According to r²SCAN, Ba4Pt2Zn3 (C2/m) has a resistivity times mean free path along worst axis of 67.5 ×10⁻¹⁶ Ω m².
According to r²SCAN, Sr2CaMg2 (P21/m) has a resistivity times mean free path along worst axis of 48.1 ×10⁻¹⁶ Ω m² and a spin polarisation of current of 60 %.